Calculated properties

Within r2SCAN, YNi3Al9 in R32 is found to have an average volume per atom of 16 Å³ per atom.